First-principles data

Crystal & Symmetry & Case & Theory & Work function Φ [eV] \\
\hline
TaNiSi & Pnma & (013) surface, no spin & r²SCAN & 4.49 \\
orthorhombic TbAl$_{4}$ & No. 74 & (112)-oriented surface & r²SCAN & 4.16 \\
orthorhombic Hf$_{4}$O & No. 64 & (110)-oriented surface & r²SCAN & 3.75 \\
tetragonal PaZrCo & No. 127 & (101)-oriented surface, no spin & r²SCAN & 3.58 \\
orthorhombic Ca$_{3}$Ag$_{3}$Zn$_{8}$ & No. 71 & (123)-oriented surface & r2SCAN+rVV10 & 3.67 \\
BaPdBi & P-6m2 & (0001) surface & r²SCAN & 1.66 \\
tetragonal Mo5Si3 & I4/mcm & (101) surface & r²SCAN & 4.43 \\
rhombohedral MnNi$_{4}$Ga$_{3}$ & No. 166 & (01$\bar{1}$5)-oriented surface & r²SCAN & 4.41 \\
Mg4Hg3Sn & P4/mmm & (001) surface & r²SCAN & 4.39 \\
rhombohedral Ti$_{3}$O$_{2}$ & No. 167 & (11$\bar{2}$3)-oriented surface & r²SCAN & 3.61 \\
hexagonal Y$_{3}$In & No. 194 & (30$\bar{3}$1)-oriented surface & r²SCAN & 3.36 \\
V3C & Cmcm & (131) surface & r²SCAN & 3.84 \\
cubic Ca$_{2}$Ir & No. 225 & (211)-oriented surface & r²SCAN & 2.91 \\
hexagonal BaIr$_{3}$Ga$_{2}$ & No. 191 & (11$\bar{2}$1)-oriented surface & r²SCAN & 3.81 \\
Fe4Rh3 & R-3m & (21-37) surface & r²SCAN & 4.31 \\
trigonal AcHf$_{2}$N$_{3}$ & No. 164 & (0001)-oriented surface & r²SCAN & 3.09 \\
Ni3Sn4 & C2/m & (112) surface, no spin & r²SCAN & 4.43 \\
hexagonal Sc$_{10}$In$_{3}$Te$_{3}$ & No. 189 & (10$\bar{1}$0)-oriented surface & r2SCAN+rVV10 & 4.20 \\
LiPd3 & Pm-3m & (110) surface & r²SCAN & 4.51 \\
monoclinic Ag$_{8}$GaAl$_{2}$ & No. 12 & (31$\bar{1}$)-oriented surface & r²SCAN & 4.35 \\
orthorhombic TmNiSn & No. 62 & (101)-oriented surface, no spin & r2SCAN+rVV10 & 3.47 \\
PbY2O2 & I4/mmm & (101) surface & r²SCAN & 3.34 \\
rhombohedral Li$_{2}$Sr$_{2}$Ni$_{15}$ & No. 166 & (10$\bar{1}$1)-oriented surface & r²SCAN & 3.35 \\
orthorhombic K$_{2}$Cu$_{5}$Te$_{5}$ & No. 63 & (023)-oriented surface & r²SCAN & 4.45 \\